Computed values

O-vacancy defect in amorphous InGaZnO4, average of 7 O sites with 1 In, 1 Ga and 1 Zn as nearest neighbors
functional: HSE06
remark: a learned potential made the glass; not checked against measurements; the RPA puts such levels lower in energy; some of its traps are shallow in r2SCAN, and may ionise in a larger cell
depth of the ε(+2/0) transition level below the CBM, after any downhill hop at each charge: -0.21 eV